First-principles data

palladium impurity at the (11-22)[1-100] symmetric tilt boundary in hexagonal close-packed ruthenium, one solute atom per 0.95 nm²; DFT (r2SCAN) (remark: not checked against measurements; the host has moments that may be an artifact); E(solute at its most stable site on either fracture surface) − E(solute on a substitutional site in bulk Ru): -1.24 eV